{"formula": "vacancy on the Ga site near the interface of SiO₂ on both polar surfaces of GaN", "case": "in GaN, 5.9 Å from interface 1 (GaN (0001), Ga face, against SiO₂), 4 N neighbours", "xc": "r²SCAN", "remark": "one site in one model; a metastable level in HSE06; the defect moves or rebonds away from this site; a broken-symmetry spin state; the same calculation in HSE06 missed its lab check", "ε(+2/+1) − E_VBM, GaN [eV]": 0.02}
{"formula": "nitrogen vacancy near the Si₃N₄/GaN(11̄00) interface", "case": "d = 3.5 Å from interface 2 into a-Si₃N₄, local coordination 3 × Si", "xc": "HSE06", "remark": "one site in one model; one charge is only metastable; this method missed its lab check", "ε(+1/0) − E_VBM, GaN [eV]": 3.57, "thermodynamic transition level (+1/0), energy below the conduction band edge of GaN [eV]": -0.36, "thermodynamic charge-state transition energy (+1/0) measured from the valence band top of amorphous Si₃N₄ [eV]": 2.62, "trap level (+1/0) below EC of a-Si₃N₄ [eV]": 1.82}